First-principles data

## Ru4Ni5 intermetallic [I4/mmm, #139]
MACE-MPA-0 (machine-learned potential) results
remark: without LO-TO splitting
top zone-centre optical mode: 220 cm-1

## V2PtAuNi8 [P-4m2]
MACE-MPA-0 (machine-learned potential) results
remark: without LO-TO splitting
top zone-centre optical mode: 392 cm-1

## Nb5CrN6 (niobium chromium nitride) [C2/m, #12]
SevenNet-0 (machine-learned potential) results
remark: not the ground state; without LO-TO splitting
top zone-centre optical mode: 497 cm-1

## Mg4LaZn intermetallic [Pmma, #51]
PET-OMAD-S (machine-learned potential) results
remark: without LO-TO splitting
top zone-centre optical mode: 275 cm-1